Computed values

detailed balance with unit sticking on rev-vdW-DF2 predicts that MoO2Cl adsorbed on the Mo(111) surface (remark: this method missed its lab check on binding energies) has a lg(k_des/s⁻¹) at T = 200 °C of -54.0, a lg(k_des/s⁻¹) at T = 300 °C of -41.2 and a lg(k_des/s⁻¹) at T = 400 °C of -32.3. detailed balance with unit sticking on RPBE//rev-vdW-DF2 predicts that HCN adsorbed on the Ru(10-11) surface (remark: the same calculation in rev-vdW-DF2 missed its lab check on binding energies) has a lg(k_des/s⁻¹) at T = 200 °C of 0.3, a lg(k_des/s⁻¹) at T = 300 °C of 3.2 and a lg(k_des/s⁻¹) at T = 400 °C of 5.2.